First-principles data

* ZnInGaSnN4 [Pm]: WC mean atomic volume 13.7 Å^3/atom
* Mo2Ir5Pt [Amm2]: PBEsol mean atomic volume 14.3 Å^3/atom
* SrPbCu4O6 [C2/m]: PBEsol (remark: doubtful: it relaxed to a cell whose proportions differ from the given one's by over 8%) mean atomic volume 13.3 Å^3/atom
* Cs10AgAuO4Te2 [I4/mmm]: SevenNet-l3i5+D3(BJ) (machine-learned potential) mean atomic volume 38.9 Å^3/atom
* HfCoAs [Pnma]: PBEsol mean atomic volume 14.4 Å^3/atom
* Y3Sn4 [Cmcm]: r2SCAN mean atomic volume 27.4 Å^3/atom
* HfTi2Fe3Rh3Ga3 [Imm2]: MACE-MPA-0 (machine-learned potential) mean atomic volume 13.8 Å^3/atom
* Ba2SeH2 [P-3m1]: r2SCAN mean atomic volume 27.5 Å^3/atom
* Ni4ZnO5 [C2/m]: PBEsol (remark: not the ground state) mean atomic volume 9.0 Å^3/atom
* Sc6N5 [C2/m]: PBEsol mean atomic volume 12.3 Å^3/atom
* CsKLiAlH6 [F-43m]: HSE06 mean atomic volume 13.5 Å^3/atom
* InGa5Se2S4 [Cm]: rVV10 mean atomic volume 24.4 Å^3/atom
* Cs3RbTe2Cl8Br4 [P-4m2]: PBEsol mean atomic volume 32.6 Å^3/atom
* Pt4Ni3Sn [I4/mmm]: r2SCAN (remark: doubtful) mean atomic volume 14.2 Å^3/atom
* Hf2ZrTiPd4Ge8 [I4mm]: r²SCAN+SOC mean atomic volume 16.8 Å^3/atom
* Hf2Ta6Si3Ge [C2]: PBEsol mean atomic volume 16.5 Å^3/atom